Compound & Symmetry & System & Theory & Remark & Result \\
\hline
Mo (molybdenum) & Im$\bar{3}$m & pair of N atoms occupying interstitial sites, supercell: 108 sites, separation: 3.07 Å, shared host neighbors: 2, Mo neighbors of each N: 6 & RPBE on rescaled r2SCAN geometries & not checked against measurements; the interaction reaches far, so further shells and periodic images may matter & binding energy (positive for attraction) 0.196 eV \\
a-Al$_3$O$_3$N & - & reaction Al-O + HCl → Al-Cl + H-O of one molecule with one Al-O bond, one representative 1.76 Å bond, attacked Al coordinated by 2 O and 2 N, leaving O by 3 Al at 93° and 137° to that bond & PBE0-D3(BJ) on r2SCAN+rVV10 geometries & a learned potential made the glass; the attacked bond doesn't fully break & calculated E$_g$ (Γ point, TS) 5.59 eV; calculated cell bandgap at the Γ point after the reaction 5.65 eV \\
amorphous 1:4:1 indium-gallium-zinc oxide & - & Ga atom (bonded to 5 O; to 6 O without the defect; 2.46 Å from the defect) at an O vacancy holding one H (charge +1; as H on metal; the missing O was bonded to 1 In, 1 Ga and 2 Zn; nearest metals Zn at 1.9 Å, Zn at 1.9 Å, In at 2.2 Å, Ga at 2.5 Å and Ga at 3.6 Å) & r²SCAN & such values missed their lab check; a learned potential made the glass; the sign means little, as η is near 1 & NQCC C_Q for Ga-71 -17.8 MHz; electric field gradient asymmetry parameter 1 \\
single-layer WSe$_2$ & - & one impact of a neutral 5 eV H atom, normal incidence, aimed 0.1 Å from the highest W atom, path passing 1.84 Å from one top Se and 1.87 Å from another, slab at 0 K, depth below the host's highest atom (negative above) & r2SCAN molecular dynamics & one trajectory, not a mean & net potential-energy increase ΔE$_p$ after 0.3 fs -0.07 eV; net potential-energy increase ΔE$_p$ after 2.3 fs -0.08 eV; net potential-energy increase ΔE$_p$ after 4.3 fs 0.07 eV; net potential-energy increase ΔE$_p$ after 6.4 fs 0.53 eV; net potential-energy increase ΔE$_p$ after 8.6 fs 0.51 eV; net potential-energy increase ΔE$_p$ after 11.4 fs 4.94 eV \\
OsAl & Pm$\bar{3}$m & isolated 3.15 nm thick (100) slab, 21-atomic-layer slab, Al termination on both surfaces, 300 K, current ∥ [011] & PBEsol on rescaled r2SCAN geometries & not checked against measurements & ballistic conductance per unit width for a Fermi level shift of -0.2 eV 52.6 G₀/nm; ballistic conductance per unit width for a Fermi level shift of -0.1 eV 49.7 G₀/nm; ballistic conductance per unit width for a Fermi level shift of +0.1 eV 43.2 G₀/nm; ballistic conductance per unit width for a Fermi level shift of +0.2 eV 39.1 G₀/nm \\
O vacancy with added H and F near the interface of SiO2 on Si0.75Ge0.25(001) strained to Si & - & d$_{int}$ = 0.3 Å (in Si$_{0.75}$Ge$_{0.25}$, from interface #1) & HSE06 & one site in one model & total spin moment in charge state +2 0.00 μ_B \\
amorphous ternary oxide containing gallium and zinc in a mole ratio of 1 to 1 & - & O atom (bonded to 2 Ga and 1 Zn at 1.85 to 1.89 Å), melt-quench model no. 3, without defects & r²SCAN & such values missed their lab check; a learned potential made the glass & ¹⁷O C_Q 5.79 MHz; electric field gradient asymmetry parameter 0.29 \\
amorphous 2:1:3 indium-gallium-zinc oxide & - & O atom (neighbours Ga at 1.91 Å (which has 4 O), Zn at 2.02 Å (4 O), Zn at 2.07 Å (4 O), In at 2.21 Å (6 O)), melt-quench model no. 3, without defects & r2SCAN ΔSCF & not checked against measurements; a learned potential made the glass & O 1s core-level binding energy shift relative to the O average in the defect-free film 0.17 eV \\
(111) face of bare aluminum & - & ordered monolayer of the carboxylic acid C9H18O2 (R-COOH → RCOO* + ½ H2, R = octyl), 4.84 molecules per square nanometre, with 1 in the computational cell & rev-vdW-DF2 & this kind of calculation missed its lab check & SAM thickness (uncoated surface's top atom to molecules' top atom, H atoms excluded) 11.1 angstrom \\
bare ZrN(100) & - & ordered monolayer of the amine C8H19N (R-NH2 → RNH2*, R = octyl), 3.82 molecules per nm², 2 per cell & r2SCAN+rVV10 on rev-vdW-DF2 geometries & not checked against measurements & grafting energy per molecule from the vapour onto the ungrafted surface (favourable when negative) -1.66 eV; substrate work function before coating 2.29 eV \\
Re & P63/mmc & free-standing 2.23 nm thick (0001) film, 10 atomic layers & PBEsol on rescaled r2SCAN geometries & - & g(E$_F$), electronic density of states per atom at the Fermi level 0.677 states/(eV atom) \\
O vacancy near the interface of amorphous HfO$_2$ on monolayer WS$_2$ & - & 6.1 Å from interface 2 in a-HfO$_2$, coordinated by 3 Hf & r2SCAN+rVV10 & one site in one model; shallow levels aren't counted; a nearby site is lower; a lower state of another sort isn't counted; a lower structure may be missing & stable charge state q for all Fermi levels in the gap of the WS$_2$ monolayer 2 e \\
mercury-doped GaAs (F-43m) with a dopant concentration of 6.9×10²⁰ atoms/cm³ (3.12% of the gallium replaced) & - & periodic charge-neutral doping, pristine r2SCAN lattice constants, SOC not included & LAK on r2SCAN geometries & not checked against measurements & position of the L conduction-band minimum relative to E$_c$ before doping 0.269 eV; change with doping in the height of the L valley above the conduction band edge 0.021 eV \\
wurtzite gallium nitride & - & H$_\text{i}$-Sc$_\text{Ga}$ associate, charge -1, atom: Ga with 1 H at 1.85 Å and 4 N at 1.95 to 2.02 Å, 1.9 Å from the defect & r²SCAN & - & net Bader charge on Ga in the ground state 1.63 e; change in Ga Bader charge relative to the perfect crystal 0.02 e \\
BF$_3$ on the clean bixbyite In$_2$O$_3$(111) surface & - & molecularly adsorbed at 0.56 per nm² & ωB97M-V//r2SCAN+rVV10 & not checked against measurements & ΔE$_{ads}$ (negative means binding) -2.14 eV \\
clean (111) surface of rhodium & - & band of the skeletal bend at CH bonded to two C and Rh (mixed with the antisymmetric Rh-C stretch of CH bonded to two C and Rh; Rh-C stretch of CH bonded to two C and Rh; the 3rd highest in wavenumber of 3 such; one mode per cell) at the reacting site before the step C5H5* + H* → CpH (earlier: CpH dissociates at a bond to H), cell area 1.0 nm² & r2SCAN+rVV10 & not checked against measurements & IR band intensity per simulation cell (electric field along the surface normal) 0.0 km/mol \\